Simulation summary

Rb₄CaCd₃Cl₁₂ (Im3̄m) by SevenNet-l3i5+D3(BJ) (machine-learned potential) -> shear modulus (Hill average) 13.62 GPa, Young's modulus (Hill average) 35.55 GPa, highest zone-centre vibration of the computed cell 278.3 cm⁻¹, Poisson's ratio (Hill average) 0.305, longitudinal speed of sound in a polycrystal 3.852 km/s, transverse speed of sound in a polycrystal 2.039 km/s